Calculated properties

transition-state theory on r2SCAN+rVV10 gives WCl5 adsorbed on a full inhibitor layer of bis(dimethylamino)dimethylsilane (bound by SiMe2(NMe2)2 → SiC4H12N* + C2H6N*; 1.1 per nm²) on clean TiN(100) surface (1.78 nm² cell) (remark: not checked against measurements; with estimated vibrations) an Arrhenius desorption activation energy of the intact molecule at 400 °C of 3.23 eV, a log₁₀ of the Arrhenius prefactor for desorption of the intact molecule, in s⁻¹, at 400 °C of 18.7, a base-10 logarithm of the rate constant for desorption of the intact molecule in s⁻¹ at 250 °C of -12.5, a base-10 logarithm of the rate constant for desorption of the intact molecule in s⁻¹ at 400 °C of -5.5 and a base-10 logarithm of the rate constant for desorption of the intact molecule in s⁻¹ at 550 °C of -1.1.

transition-state theory on HSE06-D3(BJ)//r2SCAN+rVV10 predicts that methoxo(methyl)bis(methylcyclopentadienyl)hafnium adsorbed on amorphous HfO₂ slab terminated by 6.7 F per nm² (1.19 nm² cell) (remark: not checked against measurements; one patch of a glass that a learned potential made; the slab has a lower form) has an Arrhenius desorption activation energy of the intact molecule at 250 °C of 2.07 eV, a base-10 logarithm of the rate constant for desorption of the intact molecule in s⁻¹ at 150 °C of -4.2, a base-10 logarithm of the rate constant for desorption of the intact molecule in s⁻¹ at 250 °C of 0.6, a base-10 logarithm of the rate constant for desorption of the intact molecule in s⁻¹ at 350 °C of 3.8 and a base-10 logarithm of the rate constant for desorption of the intact molecule in s⁻¹ at 450 °C of 6.1.

transition-state theory on optB88-vdW//r2SCAN+rVV10 predicts that (tert-butylimido)tris(dimethylamido)tantalum adsorbed on a full inhibitor layer of aniline (bound by aniline → C6H6N* + ½ H2; 2.7 per nm²), less one molecule per cell, on clean W(110) (1.48 nm² cell) (remark: not checked against measurements; its electronic state is in doubt; with estimated vibrations) has an Arrhenius desorption activation energy of the intact molecule at 250 °C of 1.20 eV, a base-10 logarithm of the rate constant for desorption of the intact molecule in s⁻¹ at 150 °C of 5.5, a base-10 logarithm of the rate constant for desorption of the intact molecule in s⁻¹ at 250 °C of 8.2 and a base-10 logarithm of the rate constant for desorption of the intact molecule in s⁻¹ at 350 °C of 10.1.

transition-state theory on rev-vdW-DF2//r2SCAN+rVV10 gives bis(cyclopentadienyl)dimethylhafnium adsorbed on a full inhibitor layer of acetylacetone (enol) (bound by Hacac → C5H7O2* + ½ H2; 2.5 per nm²), less one molecule per cell, on clean Ru(0001) (1.57 nm² cell) (remark: not checked against measurements; with estimated vibrations) an Arrhenius desorption activation energy of the intact molecule at 250 °C of 1.12 eV, a base-10 logarithm of the rate constant for desorption of the intact molecule in s⁻¹ at 150 °C of 7.0, a base-10 logarithm of the rate constant for desorption of the intact molecule in s⁻¹ at 250 °C of 9.6 and a base-10 logarithm of the rate constant for desorption of the intact molecule in s⁻¹ at 350 °C of 11.3.

transition-state theory on HSE06-D3(BJ)//r2SCAN+rVV10 gives HfCl4 adsorbed on a full inhibitor layer of phenylphosphonic acid (bound by PhPO3H2 + OH* → PC6H6O3* + H2O; 3.4 per nm²), less one molecule per cell, on amorphous SiO₂ with 4.1 OH/nm² (1.45 nm² cell) (remark: not checked against measurements; one patch of a glass that a learned potential made; the slab has a lower form; with estimated vibrations) an Arrhenius desorption activation energy of the intact molecule at 250 °C of 2.02 eV, a base-10 logarithm of the rate constant for desorption of the intact molecule in s⁻¹ at 150 °C of -6.1, a base-10 logarithm of the rate constant for desorption of the intact molecule in s⁻¹ at 250 °C of -1.5 and a base-10 logarithm of the rate constant for desorption of the intact molecule in s⁻¹ at 350 °C of 1.6.

transition-state theory on r2SCAN+rVV10 gives (1-ethyl-1,4-cyclohexadiene)(ethylbenzene)ruthenium adsorbed on a full inhibitor layer of acetic acid (bound by AcOH → C2H3O2* + ½ H2; 6.7 per nm²), less one molecule per cell, on clean Cu(111) (1.48 nm² cell) (remark: not checked against measurements; with estimated vibrations) an Arrhenius desorption activation energy of the intact molecule at 250 °C of 0.63 eV, a log₁₀ of the Arrhenius prefactor for desorption of the intact molecule, in s⁻¹, at 250 °C of 19.1, a base-10 logarithm of the rate constant for desorption of the intact molecule in s⁻¹ at 150 °C of 11.5 and a base-10 logarithm of the rate constant for desorption of the intact molecule in s⁻¹ at 250 °C of 13.0.

transition-state theory on r2SCAN+rVV10 predicts that bis(ethylbenzene)molybdenum adsorbed on native oxide of tungsten, modeled as amorphous WO₃ with 4.1 OH per nm² (1.46 nm² cell) (remark: not checked against measurements; an electron probably moves on adsorption; one patch of a glass that a learned potential made; the adsorbed molecule is an ion) has an Arrhenius desorption activation energy of the intact molecule at 250 °C of 1.60 eV, a log₁₀ of the Arrhenius prefactor for desorption of the intact molecule, in s⁻¹, at 250 °C of 18.3, a base-10 logarithm of the rate constant for desorption of the intact molecule in s⁻¹ at 150 °C of -0.8, a base-10 logarithm of the rate constant for desorption of the intact molecule in s⁻¹ at 250 °C of 2.9, a base-10 logarithm of the rate constant for desorption of the intact molecule in s⁻¹ at 350 °C of 5.3 and a base-10 logarithm of the rate constant for desorption of the intact molecule in s⁻¹ at 450 °C of 7.1.

transition-state theory on r2SCAN+rVV10 gives tricarbonyl(trimethylenemethane)ruthenium adsorbed on bare amorphous Al2O3 (1.11 nm² cell) (remark: one patch of a glass that a learned potential made; the adsorbed molecule has a nearly broken bond) an Arrhenius desorption activation energy of the intact molecule at 250 °C of 1.30 eV, a log₁₀ of the Arrhenius prefactor for desorption of the intact molecule, in s⁻¹, at 250 °C of 18.1, a base-10 logarithm of the rate constant for desorption of the intact molecule in s⁻¹ at 150 °C of 2.7, a base-10 logarithm of the rate constant for desorption of the intact molecule in s⁻¹ at 250 °C of 5.7, a base-10 logarithm of the rate constant for desorption of the intact molecule in s⁻¹ at 350 °C of 7.6 and a base-10 logarithm of the rate constant for desorption of the intact molecule in s⁻¹ at 450 °C of 9.1.

transition-state theory on rev-vdW-DF2//r2SCAN+rVV10 predicts that HfCl4 adsorbed on a full inhibitor layer of pinacolborane (bound by HBpin + H* → BC6H12O2* + H2; 1.7 per nm²), less one molecule per cell, on amorphous Si3N4 with 4.3 NH2 and 4.3 NH per nm² (1.16 nm² cell) (remark: not checked against measurements; one patch of a glass that a learned potential made; the slab has a lower form; with estimated vibrations) has an Arrhenius desorption activation energy of the intact molecule at 250 °C of 1.80 eV, a base-10 logarithm of the rate constant for desorption of the intact molecule in s⁻¹ at 150 °C of -2.3, a base-10 logarithm of the rate constant for desorption of the intact molecule in s⁻¹ at 250 °C of 1.8 and a base-10 logarithm of the rate constant for desorption of the intact molecule in s⁻¹ at 350 °C of 4.6.

transition-state theory on HSE06-D3(BJ)//r2SCAN+rVV10 gives Si2H6 adsorbed on pristine Ge(100) with tilted dimers in a p(2×2) arrangement (1.28 nm² cell) (remark: not checked against measurements) an Arrhenius desorption activation energy of the intact molecule at 250 °C of 0.65 eV, a base-10 logarithm of the rate constant for desorption of the intact molecule in s⁻¹ at 150 °C of 7.8, a base-10 logarithm of the rate constant for desorption of the intact molecule in s⁻¹ at 250 °C of 9.3, a base-10 logarithm of the rate constant for desorption of the intact molecule in s⁻¹ at 350 °C of 10.3 and a base-10 logarithm of the rate constant for desorption of the intact molecule in s⁻¹ at 450 °C of 11.0.

transition-state theory on r2SCAN+rVV10 gives Mo(C6H6)2 adsorbed on model native oxide of Mo: a-MoO₃, 4.1 OH nm⁻² (1.46 nm² cell) (remark: not checked against measurements; a structure isn't fully relaxed; one patch of a glass that a learned potential made) an Arrhenius desorption activation energy of the intact molecule at 250 °C of 2.26 eV, a log₁₀ of the Arrhenius prefactor for desorption of the intact molecule, in s⁻¹, at 250 °C of 17.5, a base-10 logarithm of the rate constant for desorption of the intact molecule in s⁻¹ at 150 °C of -9.4, a base-10 logarithm of the rate constant for desorption of the intact molecule in s⁻¹ at 250 °C of -4.3, a base-10 logarithm of the rate constant for desorption of the intact molecule in s⁻¹ at 350 °C of -0.8 and a base-10 logarithm of the rate constant for desorption of the intact molecule in s⁻¹ at 450 °C of 1.7.

transition-state theory on optB88-vdW//r2SCAN+rVV10 predicts that (tert-butylimido)tris(dimethylamido)tantalum adsorbed on a full inhibitor layer of (dimethylamino)trimethylsilane (bound by SiMe3(NMe2) → SiC5H14N* + ½ H2; 2.0 per nm²), less one molecule per cell, on clean Mo(110) (1.54 nm² cell) (remark: not checked against measurements; with estimated vibrations) has an Arrhenius desorption activation energy of the intact molecule at 250 °C of 2.56 eV, a base-10 logarithm of the rate constant for desorption of the intact molecule in s⁻¹ at 150 °C of -7.3, a base-10 logarithm of the rate constant for desorption of the intact molecule in s⁻¹ at 250 °C of -1.4 and a base-10 logarithm of the rate constant for desorption of the intact molecule in s⁻¹ at 350 °C of 2.5.